{"compound": "pristine copper (100) substrate", "system": "surface Cu atom (bonded to 8 Cu, and to F of the adsorbate; 0.1 Å above the adsorbate-free surface's top heavy atom; one of 4 alike) beside reacted NF3 (split into FN (on Cu) and 2 × F (on Cu)), adsorption density 0.99 nm⁻²", "method": "r2SCAN+rVV10", "remark": "other products may be lower", "smallest bonded Cu–Cu distance [angstrom]": 2.46, "maximum Cu–Cu bond length [angstrom]": 2.69, "distance from surface Cu to the bonded F atom of the adsorbate [angstrom]": 1.93}